{"compound": "BaWO4", "space_group": "No. 4", "method": "PBE0", "calculated VBM–CBM gap [eV]": 5.20}
{"compound": "TbBiF6", "space_group": "No. 225", "method": "HSE06", "remark": "4f levels left out", "calculated VBM–CBM gap [eV]": 6.80}